DD-RSH-CAM gives HgGa2S2Se2 [C2, No. 5] (at 3 GPa) a computed band gap of 2.62 eV.

HSE06 hybrid DFT predicts that CaB2C2 [I4/mcm, No. 140] has a computed smallest direct gap of 1.681 eV.